DFT results

Calculations on substitutional P on the O site in ferroelectric orthorhombic zirconium(IV) oxide (site 4a, local environment Zr: 3, O: 1, mean bond length at the site 2.23 Å) with HSE06 yield a shortest P–Zr bond length, q = -1 of 2.38 Å and a magnitude of the P displacement from its lattice site for defect charge -1 of 0.64 Å.